{"compound": "ordered W0.2Mo0.8S2", "space_group": "Cm, no. 8", "method": "HSE06+D3(BJ)", "remark": "doubtful: it includes the strain energy of another functional's geometry", "formation energy [eV/atom]": -1.05}
{"compound": "CdSbAsO5", "space_group": "P-1", "method": "LDA", "remark": "doubtful: it includes the strain energy of another functional's geometry", "formation energy [eV/atom]": -1.51}